Calculated properties

With SCAN, we obtain for Al2NP [Pmc21] a hole conductivity effective mass (directional harmonic mean) of 0.451 m0.